When a (110)-oriented surface of cubic MgNi2Al in Fm-3m, cubic (4.1 Å thick film) is calculated with r²SCAN, the mean distance to the nearest neighbour is 2.466 Å, the distance between the film's outermost nuclei is 2.952 Å and the shortest distance between two atoms is 2.435 Å.

We ran r²SCAN on Zn substituting for In in La3RhAg2In3 in P31m (1 in 9) and found that its density of states within about 0.4 eV of the Fermi level is 0.833 states/eV per atom.

When Bi(Rh) in CsCl-type RhIn (site fraction 1/16) is calculated with PET-OMat-S (machine-learned potential), the substitution energy is 3.40 eV.

When Bi(Pb) in cubic PbZn3S4 in P-43m, cubic (site fraction 1/4) is calculated with PBEsol, the calculated widest gap near the Fermi level is 0.605 eV and the calculated gap between filled and empty levels is 0.000 eV.

We ran PBEsol+DMFT on Mo(S) in 2H-gallium monosulfide (site fraction 1/16) and found that its largest lasting moment of a d shell in the paramagnet is 3.615 μB and its largest instantaneous moment of a d shell is 3.785 μB.

When Pt(Mo) in Cr3Si-type Mo3Sn (site fraction 1/24) is calculated with rev-vdW-DF2 (remark: doubtful: it includes the strain energy of another functional's geometry), the substitution energy is 0.46 eV.

We ran r²SCAN on B(C) (next to 2 Si and 2 Ti) in tetragonal Ti2Si3C5 in I-4m2, tetragonal (site fraction 1/25) and found that its net spin moment of the cell is 1 μB and its largest spin moment on one atom is 0.296 μB.

We ran PBEsol on a neutral Al vacancy in Al2SSe2 in I41md (30-atom cell) and found that its calculated widest gap near the Fermi level is 1.444 eV and its calculated gap between filled and empty levels is 0.000 eV.